Simulation summary

r2SCAN predicts that an N dangling bond (backed by three Ga) near the interface of Si3N4 on the polar faces of GaN (0.8 Å into the GaN from interface 2, the N face, (000-1), of GaN against Si3N4, total charge 0, reaction: N• + H2 → N-H + H) (remark: one path at one site in one model; not checked against measurements) has a reaction energy from separated reactants to separated products of -0.10 eV.